Simulation summary

We ran DFT-r2SCAN on Ga2CoMn [P4/mmm] and found that its electrons per atom (filled shells, Ga 4p) is 2.4 and its band centre from the Fermi level (filled shells, Ga 4p) is -4.25 eV.
We ran r²SCAN+rVV10 on C16H28N2O5 [P1] and found that its electrons per atom (filled shells, C 2p) is 2.8, its band centre from the valence band top (filled shells, C 2p) is -5.21 eV, its electrons per atom (filled shells, H 1s) is 0.7, its band centre from the valence band top (filled shells, H 1s) is -5.39 eV, its electrons per atom (filled shells, O 2p) is 4.6 and its band centre from the valence band top (filled shells, O 2p) is -3.86 eV.
When C13H13ClN4O6 [P-1] is calculated with r²SCAN+rVV10, the electrons per atom (filled shells, C 2p) is 2.6, the band centre from the valence band top (filled shells, C 2p) is -5.03 eV, the electrons per atom (filled shells, H 1s) is 0.6, the band centre from the valence band top (filled shells, H 1s) is -5.78 eV, the electrons per atom (filled shells, O 2p) is 4.6 and the band centre from the valence band top (filled shells, O 2p) is -3.58 eV.
We ran DFT-r2SCAN on BiSO4F [Pnma] and found that its electrons per atom (filled shells, O 2p) is 4.9, its band centre from the valence band top (filled shells, O 2p) is -3.05 eV, its electrons per atom (filled shells, F 2p) is 5.6 and its band centre from the valence band top (filled shells, F 2p) is -2.80 eV.
We ran r²SCAN+rVV10 on C9H6O4 [P21/c] and found that its electrons per atom (filled shells, C 2p) is 2.5, its band centre from the valence band top (filled shells, C 2p) is -5.92 eV, its electrons per atom (filled shells, H 1s) is 0.6, its band centre from the valence band top (filled shells, H 1s) is -6.24 eV, its electrons per atom (filled shells, O 2p) is 4.3 and its band centre from the valence band top (filled shells, O 2p) is -4.92 eV.
We ran r²SCAN+rVV10 on MgSrBaAsP [Cmc21] and found that its electrons per atom (filled shells, Ba 5p) is 6.0, its band centre from the valence band top (filled shells, Ba 5p) is -12.87 eV, its electrons per atom (filled shells, As 4s) is 1.8, its band centre from the valence band top (filled shells, As 4s) is -9.43 eV, its electrons per atom (filled shells, As 4p) is 5.0 and its band centre from the valence band top (filled shells, As 4p) is -1.29 eV.
When Pd2LaSi [Cmcm] is calculated with DFT-r2SCAN, the electrons per atom (filled shells, La 5d) is 2.1, the band centre from the Fermi level (filled shells, La 5d) is -2.37 eV, the electrons per atom (filled shells, La 4f) is 0.2, the band centre from the Fermi level (filled shells, La 4f) is -2.07 eV, the electrons per atom (filled shells, Pd 4d) is 9.2 and the band centre from the Fermi level (filled shells, Pd 4d) is -3.46 eV.
We ran DFT-r2SCAN on Pt3Rh2Ta [Fddd] and found that its electrons per atom (filled shells, Ta 5d) is 3.7, its band centre from the Fermi level (filled shells, Ta 5d) is -3.55 eV, its electrons per atom (filled shells, Rh 4d) is 8.2, its band centre from the Fermi level (filled shells, Rh 4d) is -2.74 eV, its electrons per atom (filled shells, Pt 5d) is 8.9 and its band centre from the Fermi level (filled shells, Pt 5d) is -3.88 eV.
When Y2Ag3 [I4/mmm] is calculated with DFT-r2SCAN, the electrons per atom (filled shells, Y 4d) is 2.2, the band centre from the Fermi level (filled shells, Y 4d) is -2.01 eV, the electrons per atom (filled shells, Ag 4d) is 9.7 and the band centre from the Fermi level (filled shells, Ag 4d) is -5.18 eV.
When C8H8BrNO2 [P21] is calculated with r²SCAN+rVV10, the electrons per atom (filled shells, N 2p) is 4.1, the band centre from the valence band top (filled shells, N 2p) is -5.58 eV, the electrons per atom (filled shells, Br 4p) is 5.0 and the band centre from the valence band top (filled shells, Br 4p) is -2.77 eV.
When SnK4SiS6 [P1] is calculated with r²SCAN+rVV10, the electrons per atom (filled shells, K 3p) is 6.0, the band centre from the valence band top (filled shells, K 3p) is -12.64 eV, the electrons per atom (filled shells, Sn 5s) is 1.1, the band centre from the valence band top (filled shells, Sn 5s) is -7.96 eV, the electrons per atom (filled shells, Sn 5p) is 2.0 and the electrons per atom (filled shells, Si 3p) is 2.2.
When LaSrON [R3m] is calculated with DFT-r2SCAN, the electrons per atom (filled shells, N 2p) is 4.2 and the band centre from the valence band top (filled shells, N 2p) is -0.45 eV.
We ran DFT-r2SCAN on VUN2 [Pnma] and found that its electrons per atom (filled shells, N 2p) is 3.8 and its band centre from the Fermi level (filled shells, N 2p) is -4.89 eV.
When Zn4Sr3Ge4 [Immm] is calculated with DFT-r2SCAN, the electrons per atom (filled shells, Zn 3d) is 10, the band centre from the Fermi level (filled shells, Zn 3d) is -7.84 eV, the electrons per atom (filled shells, Ge 4s) is 1.7, the band centre from the Fermi level (filled shells, Ge 4s) is -8.62 eV, the electrons per atom (filled shells, Ge 4p) is 3.9 and the band centre from the Fermi level (filled shells, Ge 4p) is -2.53 eV.
We ran DFT-r2SCAN on SnZn2PtSr [Imm2] and found that its electrons per atom (filled shells, Sn 5p) is 3.6 and its band centre from the Fermi level (filled shells, Sn 5p) is -2.99 eV.
When VPbNaF6 [P-31c] is calculated with r²SCAN+U, the electrons per atom (filled shells, F 2p) is 5.6 and the band centre from the valence band top (filled shells, F 2p) is -4.72 eV.